Calculated properties

## Ni3Si (No. 221), oxygen interstitial (O_i), O2 partial pressure of 1 bar, provided no compound precipitates
PBEsol on rescaled r2SCAN geometries results
remark: not checked against measurements
log₁₀ ceq (dissolved O atoms per host atom, T = 100 °C): -19.7
log₁₀ ceq (dissolved O atoms per host atom, T = 400 °C): -13.0
log₁₀ ceq (dissolved O atoms per host atom, T = 800 °C): -9.9

## IrF2/Ir(111)
rev-vdW-DF2 results
shortest Ir-Ir bond length at the adsorbate/surface interface: 2.42 Å
d_Ir–F of the adsorbed species: 1.92 Å

## reaction (Cp)* → cyclo[CCHCHCHCH]* + H* on Si-terminated tetragonal MoSi2(112)
rev-vdW-DF2 results
dTS(C-H), breaking bond: 1.54 Å
TS imaginary mode frequency with a frozen slab (absolute value): 1172 1/cm
net Bader charge of the adsorbate at the transition state: -1.23 e
ZPE difference between transition state and initial state: -0.19 eV

## α-Al2O3 (R-3c), vacancy of O, in its lowest form at each charge
DD-r2SCAN results
remark: not checked against measurements
minimum principal component of the elastic dipole tensor, charge state +2, Fermi level at the valence band maximum (positive for expansion): -0.5 eV
intermediate principal value of the elastic dipole tensor (positive = expansive) for charge state +2, Fermi level at the VBM: 1.2 eV
highest principal component of the elastic dipole tensor, P_max (charge state +2, Fermi level at the valence band maximum, positive for expansion of the host): 17.3 eV

## amorphous Si3N4 with 4.3 NH2 and 4.3 NH per nm², reaction N-H* + Ru(EtCp)(dmpd) → N-Ru(dmpd)* + EtCpH (Ru(EtCp)(dmpd) = (2,4-dimethylpentadienyl)(ethylcyclopentadienyl)ruthenium), 1.16 nm² cell, gas at 10 Pa
transition-state theory on r2SCAN+rVV10 results
remark: this method missed its lab check on sticking probabilities; crowded by its periodic images; its edge-sharing tetrahedra may be unusually reactive; one patch of a glass that a learned potential made; the slab has a lower form; with estimated vibrations
log10 of the net turnover frequency in s⁻¹ at 150 °C, neglecting competing reactions: -17.9
log10 of the net turnover frequency in s⁻¹ at 250 °C, neglecting competing reactions: -14.4
log10 of the net turnover frequency in s⁻¹ at 350 °C, neglecting competing reactions: -12.1
log10 of the net turnover frequency in s⁻¹ at 450 °C, neglecting competing reactions: -10.5

## HfF4(100) carrying one additional HfF4 formula unit, ligand transfer F* + SiCl4 → Cl* + SiFCl3, which hands Cl to the added Hf atom (originally bonded to 6 F), A = 1.52 nm² per surface cell
transition-state theory on RPBE//r2SCAN+rVV10 results
remark: r2SCAN+rVV10 missed its lab check on barriers
base-10 logarithm of the forward rate per unoccupied site in s⁻¹, from the gas at 1 Torr, 150 °C: -14.1
base-10 logarithm of the forward rate per unoccupied site in s⁻¹, from the gas at 1 Torr, 250 °C: -11.4
base-10 logarithm of the forward rate per unoccupied site in s⁻¹, from the gas at 1 Torr, 350 °C: -9.6

## N on O's site in amorphous In-Ga-Zn oxide (In:Ga:Zn = 3:2:1), at an O site originally bonded to Ga at 1.82 Å, Zn at 1.88 Å, In at 2.14 Å
HSE06 results
remark: a learned potential made the glass; not checked against measurements, and a related check on crystals missed; one site in one model
charge-state transition level (1+/1-) referenced to the VBM: 2.44 eV

## HfO2 glass, reaction Hf-O + NH3 → Hf-NH2 + H-O of one molecule with one Hf-O bond, average of 3 typical bonds
r2SCAN on r2SCAN+rVV10 geometries results
remark: the same calculation in r2SCAN+rVV10 missed its lab check on reaction energies; a learned potential made the glass; the search is unsure in glasses with a metal; at some sites the attacked bond doesn't fully break
reaction energy relative to the gas-phase molecule and the pristine glass (negative = exothermic): 1.93 eV

## N/θ-TaN(0001) (single adatom, clean Ta-terminated surface)
transition-state theory on RPBE with rev-vdW-DF2's prefactor results
remark: the same calculation in r2SCAN+rVV10 missed its lab check on barriers
adatom hop rate per path along the easy diffusion direction at 25 °C: 5000 s⁻¹
adatom hop rate per path along the easy diffusion direction at 100 °C: 360000 s⁻¹
adatom hop rate per path along the easy diffusion direction at 250 °C: 4.9e+07 s⁻¹
adatom hop rate per path along the easy diffusion direction at 400 °C: 7.5e+08 s⁻¹

## hexagonal WC
r2SCAN + Boltzmann transport results
remark: this method missed its lab check
a-axis phonon-limited resistivity at 373 K: 18.4 uOhm cm
phonon-limited electrical resistivity along c at 373 K: 18.2 uOhm cm
directionally averaged electron-phonon resistivity at 373 K: 18.3 uOhm cm

## BaTiO3 perovskite, (001) film at +1% biaxial strain, space group Amm2, pseudocubic axes a ≤ b, single domain at 0 K and fixed strain
r2SCAN+rVV10 with PBEsol's Born charges and ε∞ results
remark: this method missed its lab check; the cell is polar, so this may be a frozen ferroelectric's response
effective out-of-plane k value over ±1 MV/cm: 183
out-of-plane induced polarization at 1 MV/cm: 16.12 μC cm⁻²
volumetric energy storage density (ESD) at 1 MV/cm applied across the film thickness: 4.82 J/cm³

## InGaZnO4 (No. 10), magnesium atom occupying a zinc lattice site paired with antisite zinc on the gallium sublattice (Mg_Zn–Zn_Ga), row-ordered Ga/Zn, q = 0, S = 1/2, approximately C1 symmetry
HSE06 results
spin population summed over all Ga atoms: -0.01 electrons
spin population summed over all In atoms: 0.00 electrons
spin population summed over all Mg atoms: -0.01 electrons
spin population summed over all O atoms: 1.01 electrons
spin population summed over all Zn atoms: 0.01 electrons

## amorphous In-Ga-Zn oxide (In:Ga:Zn = 2:1:1), Ga atom (bonded to 4 O; 3.46 Å from the defect) at interstitial H (charge -1; as H on metal; nearest metals Zn at 1.5 Å, Ga at 2.1 Å, In at 2.6 Å, In at 3.2 Å and Ga at 3.5 Å)
r²SCAN results
remark: not checked against measurements; a learned potential made the glass; usually not the lowest form at this charge; without the cell's charged background, about 0.2 eV higher per unit of positive charge; with the core hole its sign may differ
Ga 1s binding energy shift in the initial-state approximation, relative to the Ga mean in the pristine film: 0.07 eV
initial-state Ga 1s core-level binding energy shift relative to the same atom in the defect-free structure: -0.02 eV

## otherwise H-covered GaN(0001), with one Si atom in the nearest like top site that isn't bonded to the site, reaction NH2* + H* → NH3(g) (recombinative desorption) at two neighbouring top atoms (Ga-NH2 and Ga-H), H on three top atoms in four, 1.05 nm² cell
RPBE//r2SCAN+rVV10 results
remark: not checked against measurements; the surface rearranged as it relaxed
E_rxn to fully separated products: 1.97 eV
pre-desorption reaction energy (to adsorbed products): 1.06 eV
desorption energy of the gaseous product: 0.91 eV

## interstitial O in amorphous In-Ga-Zn oxide (In:Ga:Zn = 4:2:3), at a site where it rests at charge 0 as a peroxide ion, with O bonded to In at 2.12 Å, In at 2.20 Å, In at 2.55 Å, and O bonded to Zn at 1.94 Å, In at 2.18 Å, Ga at 2.23 Å
DD-PBE0 results
remark: a learned potential made the glass; not checked against measurements, and a related check on crystals missed; a single hole may be bound too weakly; one site in one model; includes a lasting rearrangement of the glass
effective electron–electron correlation energy U: -0.90 eV

## SiF2CH3(ads) → SiFCH3(ads) + F(ads) on Si-terminated TaSi2(10-12)
harmonic transition-state theory on RPBE//rev-vdW-DF2 results
remark: the saddle has no imaginary mode on a rigid slab; a lower minimum than the products' lies just after the saddle
common logarithm of the rate constant of the back reaction in s⁻¹ per site, at 300 °C and unit coverages: 12.6